{"formula": "γ-zirconium monohydride", "case": "(101) surface, 8.1 Å film", "xc": "r2SCAN", "surface energy per unit area [J m-2]": 1.64}
{"formula": "Cd5STe4", "sg": "Imm2", "case": "(100) surface, 4.5 Å film", "xc": "r2SCAN", "surface energy per unit area [J m-2]": 0.24}
{"formula": "orthorhombic potassium cyanide", "sg": "#59", "case": "(001) surface, 15.8 Å film", "xc": "PET-OMAD-S (machine-learned potential)", "surface energy per unit area [J m-2]": 0.29}
{"formula": "monoclinic Hf2RuSi2", "sg": "#12", "case": "(010) surface, 6.0 Å film", "xc": "HSE06", "remark": "doubtful: it includes the strain energy of another functional's geometry", "surface energy per unit area [J m-2]": 2.69}
{"formula": "In4AlPSb4", "sg": "Imm2", "case": "(100) surface, 6.7 Å film", "xc": "r2SCAN", "surface energy per unit area [J m-2]": 0.50}
{"formula": "orthorhombic SrHN", "sg": "#62", "case": "(010) surface, 5.8 Å film", "xc": "LDA", "remark": "doubtful: it includes the strain energy of another functional's geometry", "surface energy per unit area [J m-2]": 1.11}
{"formula": "tetragonal Pb4CdS5", "sg": "#87", "case": "(001) surface, 5.9 Å film", "xc": "HISS", "remark": "doubtful: it includes the strain energy of another functional's geometry", "surface energy per unit area [J m-2]": 0.11}
{"formula": "GaAlN2", "sg": "Pca21", "case": "(100) surface, 13.6 Å film", "xc": "WC", "remark": "doubtful: it includes the strain energy of another functional's geometry", "surface energy per unit area [J m-2]": 2.14}
{"formula": "tetragonal Pt2PdCu3", "sg": "#123", "case": "(110) surface, 7.7 Å film", "xc": "PBEsol", "surface energy per unit area [J m-2]": 2.01}
{"formula": "Pt4Ag", "sg": "R-3m", "case": "(10-11) surface, 4.8 Å film", "xc": "PBEsol", "surface energy per unit area [J m-2]": 1.94}
{"formula": "tetragonal ScTi2Fe3", "sg": "#123", "case": "(101) surface, 11.2 Å film", "xc": "MACE-MPA-0 (machine-learned potential)", "surface energy per unit area [J m-2]": 2.37}
{"formula": "tetragonal Sr2SbBr", "sg": "#141", "case": "(101) surface, 5.8 Å film", "xc": "r2SCAN", "surface energy per unit area [J m-2]": 0.40}
{"formula": "rhombohedral Pb4SnS5", "sg": "#166", "case": "(11-20) surface, 4.2 Å film", "xc": "HSE06", "remark": "doubtful: it includes the strain energy of another functional's geometry", "surface energy per unit area [J m-2]": 0.11}
{"formula": "rhombohedral CrIr2Pd", "sg": "#166", "case": "(11-20) surface, 6.7 Å film", "xc": "r2SCAN", "surface energy per unit area [J m-2]": 2.69}
{"formula": "SrMg2Ir2", "sg": "I4/mmm", "case": "(100) surface, 6.5 Å film", "xc": "r2SCAN", "surface energy per unit area [J m-2]": 1.36}
{"formula": "tetragonal Au8Al", "sg": "#139", "case": "(101) surface, 7.2 Å film", "xc": "LDA", "remark": "doubtful: it includes the strain energy of another functional's geometry", "surface energy per unit area [J m-2]": 1.60}